{"formula": "Ga2Te2S", "sg": "Cc", "xc": "r2SCAN+rVV10 shifted to the HSE06 gap", "n(0)": 2.81, "clamped-ion dielectric permittivity ε(∞)": 7.91, "optical constant n at 589 nm": 3.27, "long-wavelength refractive-index anisotropy": 0.194, "birefringence at 589 nm": 0.439, "E_onset (direct absorption, α = 1/μm) [eV]": 1.88}
{"formula": "YScMn2Si2C", "sg": "Cm", "xc": "r²SCAN", "calculated band-gap energy [eV]": 0.00}
{"formula": "HfTaGa6", "sg": "P4/mmm", "xc": "r²SCAN", "V_zz(Hf) [×10²¹ V/m²]": -2.67, "η of the EFG at Hf": 0.00, "magnitude of e²qQ/h at the Hf site [MHz]": 217, "highest nuclear quadrupole resonance frequency of hafnium [MHz]": 46.6, "V_zz(Ta) [×10²¹ V/m²]": -16.2, "η of the EFG at Ta": 0.00}
{"formula": "BaCaZn2Si2", "sg": "P-3m1", "xc": "r²SCAN", "small-sphere absorption in water over the 400–700 nm range [μm²/μm³]": 16, "small-sphere absorption in water over the 700–1350 nm range [μm²/μm³]": 3.4}
{"formula": "CePdSb2", "sg": "P4/nmm", "xc": "HSE06", "calculated band-gap energy [eV]": 0.00}
{"formula": "FrFe(SO4)2", "sg": "P-3", "xc": "r2SCAN+U", "ab-plane effective electron mass [m₀]": 5.9}
{"formula": "NiRh3Ga2", "sg": "P4/mmm", "xc": "r²SCAN", "Ni 3d PDOS at E_F (states/eV/Ni atom)": 0.95, "Rh 4d PDOS at E_F (states/eV/Rh atom)": 0.44, "Ga 4s PDOS at E_F (states/eV/Ga atom)": 0.011, "Ga 4p PDOS at E_F (states/eV/Ga atom)": 0.080}
{"formula": "Sc6As2PS3", "sg": "C2/m", "xc": "r²SCAN", "free-carrier plasma energy without interband screening [eV]": 4.47, "lowest bare plasma energy over all polarisations [eV]": 4.10, "energy of the lowest plasmon mode [eV]": 18.57, "solar absorptance α_s (opaque) [%]": 55, "daylight transmission at 10 nm thickness [%]": 55, "spectral width of the indefinite-permittivity range [eV]": 0.00}
{"formula": "La3RhAuO", "sg": "P21/m", "xc": "r²SCAN", "CIE L*": 69, "CIELAB a* (+ red, − green)": 7, "CIE b*": -2, "chroma C*": 8}
{"formula": "Fe2AlO2(BO3)", "sg": "Pbam", "xc": "r2SCAN+U", "magnetic moment per atom [Bohr magnetons per atom]": 0.44}
{"formula": "Pb2V3O9", "sg": "P1", "xc": "HSE06", "calculated band-gap energy [eV]": 3.02}
{"formula": "MgFe3(P2O7)2", "sg": "P2_1/c", "xc": "r2SCAN+U", "ΔE to next VB (same spin) [eV]": 0.00, "separation of the valence-band edges of the two spin channels [eV]": 0.80}